formula, symmetry, case, theory, electron affinity [eV]
Cs2BaI4 (cesium barium iodide), C2/m, "(010) slab, film thickness 7.6 Å", SG4, 2.01
Pb2SnS3 (lead tin sulfide), -, "(100) slab, approximately 8 Å thick, {110} in cubic notation, with zinc replacing the outermost lead", vdW-DF-cx, 4.25